First-principles data

formula & space group & functional & bulk modulus [GPa] \\
\hline
Cu₄CrBr₇ & F4̄3m, #216 & r2SCAN+U & 38 \\
La₃GdO₄Cl₄ & Pmm2, #25 & r2SCAN & 76 \\
V₂WO₆ & P3̄1m, #162 & r2SCAN & 262 \\
SmZn₄ & I4/mmm, #139 & PBE & 74 \\
CaTiVO₅ & Pmn2₁, #31 & r2SCAN & 78 \\
NaCdF₃ & R3c, #161 & r2SCAN & 59 \\
CsTl3Te4 & I422 & r2SCAN+rVV10 & 21 \\
LiOs₂ & P3̄m1, #164 & r2SCAN & 160 \\
LiNiZnSi & F4̄3m, #216 & r2SCAN & 123 \\
CsPt₄Si₄ & I4/m, #87 & r2SCAN & 105 \\
TiW₄C₅ & R3̄m, #166 & r2SCAN & 374 \\
NbNiP & Pnma & r2SCAN & 234 \\